First-principles data

formula; space group; case; method; remark; result
RuAl; Pm3̄m; niobium impurity atoms dissolved, Δμi ≤ 0 and vacancy E_f ≥ 0 as the only bounds on the rich limits, no limits from other compounds; PBEsol on r²SCAN geometries; "the same calculation in r2SCAN missed its lab check; this route is in doubt"; "equilibrium activation energy of diffusion by Ru vacancies, from its most stable site (Ru-rich) 6.12 eV; equilibrium activation energy of diffusion by Al vacancies, from its most stable site (Ru-rich) 6.28 eV; equilibrium activation energy of diffusion by Ru vacancies, from its most stable site (Al-rich) 2.76 eV; equilibrium activation energy of diffusion by Al vacancies, from its most stable site (Al-rich) 7.93 eV"
RuSi; Pm3̄m; vanadium impurity atoms dissolved, Δμi ≤ 0 and vacancy E_f ≥ 0 as the only bounds on the rich limits, no limits from other compounds; optB86b-vdW on r²SCAN geometries; "the same calculation in r2SCAN missed its lab check; the lone guest isn't fully relaxed; this route is in doubt"; "equilibrium activation energy of diffusion by Ru vacancies, from its most stable site (Ru-rich) 4.96 eV; equilibrium activation energy of diffusion by Ru vacancies, from its most stable site (Si-rich) 3.92 eV"
Ru2Al3; I4/mmm; dissolved Rh, rich limits set by the pure elements or spontaneous vacancies, ignoring other compounds; PBEsol on r²SCAN geometries; "the same calculation in r2SCAN missed its lab check; this route is in doubt"; "equilibrium activation energy of diffusion by Ru vacancies, from its most stable site (Ru-rich) 5.57 eV; equilibrium activation energy of diffusion by Al vacancies, from its most stable site (Ru-rich) 4.17 eV; equilibrium activation energy of diffusion by Ru vacancies, from its most stable site (Al-rich) 3.89 eV; equilibrium activation energy of diffusion by Al vacancies, from its most stable site (Al-rich) 8.09 eV"